- Ca1 Mg1 Te2 (No. 166): r2SCAN+rVV10 average volume per atom 28.9 Å³/atom
- F6 O2 Ru1 V1 (No. 38): r2SCAN+rVV10 average volume per atom 11.7 Å³/atom